Computed values

HSE06 run on o-HfO2 [#29], pair made of Y substituting for Hf and Sr substituting for Hf (Y_{Hf}–Sr_{Hf}), charge 0, spin 1/2, about C1 symmetry, nucleus: O with 3 Hf at 2.06 to 2.22 Å and 1 O at 2.33 Å, 2.33 Å from the atom with the most spin (remark: a lower, rearranged state exists; the electron may be partly the host's own) finished: ¹⁷O A-tensor eigenvalue of smallest magnitude = -3.82 MHz, oxygen-17 hyperfine interaction tensor eigenvalue with the middle absolute value = -4.51 MHz, largest-magnitude principal value of the ¹⁷O hyperfine tensor = -118 MHz, A_iso^core(¹⁷O) = 32.3 MHz
HSE06 run on hexagonal La2O3, Sn substituting for La (Sn_{La}), charge 0, spin 1/2, about C3v symmetry, nucleus: O with 5 La at 2.42 to 2.83 Å, 3.21 Å from the atom with the most spin, mean of 3 alike (remark: this charge is never the stable one) finished: ¹⁷O A-tensor eigenvalue of smallest magnitude = -8.61 MHz, oxygen-17 hyperfine interaction tensor eigenvalue with the middle absolute value = -8.74 MHz, largest-magnitude principal value of the ¹⁷O hyperfine tensor = -20.7 MHz, A_iso^core(¹⁷O) = 3.25 MHz
HSE06 run on monoclinic ZrO2 [#14], pair made of Ti substituting for Zr and F substituting for O (Ti_{Zr}–F_{O}), charge -1, spin 1, on the O site with 3 Zr at a mean 2.09 Å, about C1 symmetry, nucleus: O with 3 Zr at 2.12 to 2.20 Å and 1 Ti at 2.29 Å, 2.29 Å from the atom with the most spin finished: ¹⁷O A-tensor eigenvalue of smallest magnitude = 0.96 MHz, oxygen-17 hyperfine interaction tensor eigenvalue with the middle absolute value = 1.83 MHz, largest-magnitude principal value of the ¹⁷O hyperfine tensor = 2.89 MHz, A_iso^core(¹⁷O) = -0.07 MHz
HSE06 run on HfZrO4 [Pc], W on Hf's site next to interstitial O, polar orthorhombic phase, Hf and Zr in alternate (001) planes, charge -1, spin 1/2, about C1 symmetry, nucleus: O with 1 W at 1.99 Å, 1 Hf at 2.11 Å and 1 Zr at 2.16 Å, part of the defect, 1.99 Å from the atom with the most spin finished: ¹⁷O A-tensor eigenvalue of smallest magnitude = 1.36 MHz, oxygen-17 hyperfine interaction tensor eigenvalue with the middle absolute value = 4.29 MHz, largest-magnitude principal value of the ¹⁷O hyperfine tensor = -22.3 MHz, A_iso^core(¹⁷O) = 4.99 MHz
HSE06 run on theta-Al2O3 [#12], pair made of a vacancy on the O sublattice and a vacancy on the O sublattice (V_{O}–V_{O}), charge -1, spin 1/2, on the O site with 3 Al at a mean 1.83 Å and the O site with 3 Al at a mean 1.79 Å, about C1 symmetry, nucleus: O with 4 Al at 1.84 to 2.00 Å, 4.42 Å from the atom with the most spin finished: ¹⁷O A-tensor eigenvalue of smallest magnitude = -39.2 MHz, oxygen-17 hyperfine interaction tensor eigenvalue with the middle absolute value = -39.6 MHz, largest-magnitude principal value of the ¹⁷O hyperfine tensor = -49.5 MHz, A_iso^core(¹⁷O) = 1.83 MHz
HSE06 run on monoclinic Ga2O3, pair made of S substituting for O and Fe substituting for Ga (S_{O}–Fe_{Ga}), charge +2, spin 5/2, on the O site with 3 Ga at a mean 1.91 Å and the Ga site with 6 O at a mean 2.00 Å, about C1 symmetry, nucleus: O with 3 Ga at 1.89 to 2.07 Å and 1 Fe at 2.10 Å, 2.1 Å from the atom with the most spin finished: ¹⁷O A-tensor eigenvalue of smallest magnitude = -6.54 MHz, oxygen-17 hyperfine interaction tensor eigenvalue with the middle absolute value = -7.18 MHz, largest-magnitude principal value of the ¹⁷O hyperfine tensor = -13.7 MHz, A_iso^core(¹⁷O) = 1.89 MHz